Calculated properties

Crystal	Symmetry	Case	Method	Result
trigonal Mg₄Ta₂O₉(0001) on a cubic C(111) substrate	-	-	r²SCAN+rVV10	work of separation 0.54 J/m²; shortest distance across 2.55 Å
Sc₂Co₃Cu	R3̄m, #166	-	r²SCAN + spin-orbit coupling	magnetic anisotropy constant 0.083 MJ/m³; magnetic anisotropy energy 0.015 meV per magnetic atom; magnetic anisotropy field 0.45 T; magnetic hardness parameter 0.69; bound on the energy product 43 kJ/m³
Y₂VO₄(AsO₄)	I4̄m2, #119	-	r²SCAN	rms displacement along one axis at 298 K (Y) 0.066 Å; rms displacement along one axis at 298 K (V) 0.064 Å; rms displacement along one axis at 298 K (As) 0.064 Å; rms displacement along one axis at 298 K (O) 0.092 Å
PdSe2 on PtSSe	-	-	r²SCAN+rVV10	interface dipole 0.00 eV
Gd₂O₂(SeO₄)	I4̄2m, #121	-	r²SCAN + spin-orbit coupling	orbital moments (spins along c, Gd) 0.017 μB; orbital moments (spins along a, Gd) 0.014 μB
β-Zn2P2O7	C2/m	Cu on Zn's site, in the growth that favours it most	r²SCAN with HSE06 band edges	formation energy with Fermi level in mid gap 0.05 eV
Sr₂AgAuBi₂	P6̄m2, #187	197Au Mössbauer spectrum	r²SCAN+rVV10	quadrupole splitting (Au) 3.01 mm/s; field gradient Vzz (Au) 28.4 ×10²¹ V/m²; field gradient's asymmetry (Au) 0.00
CoNi8Cu2	C2/m	-	r²SCAN + spin-orbit coupling	magnetic anisotropy constant 0.36 MJ/m³; magnetic anisotropy energy 0.029 meV per magnetic atom; magnetic anisotropy field 1.2 T; magnetic hardness parameter 0.92; bound on the energy product 106 kJ/m³
Pd₅PtAg₄	P4/mmm, #123	-	r²SCAN	field gradient Vzz (Pt) 0.49 ×10²¹ V/m²; field gradient's asymmetry (Pt) 0.00
Cs2OsBr2Cl4	I4/mmm	-	r²SCAN+rVV10	mean Bader charge (Cs) 0.86 e; mean Bader charge (Os) 1.40 e; mean Bader charge (Br) -0.47 e; mean Bader charge (Cl) -0.55 e
polar orthorhombic zirconia	-	Nb atom occupying a Zr lattice site (Nb_Zr)	r²SCAN with HSE06 band edges	classical barrier to nonradiative capture (hole capture at charge 0) 2.76 eV
Bi₆WO₁₂	R3̄, #148	Pb atom occupying a Bi lattice site (Pb_Bi), at the chemical potential limit most favorable to the defect	r²SCAN+rVV10 with HSE06 band edges	formation energy with Fermi level in mid gap 0.05 eV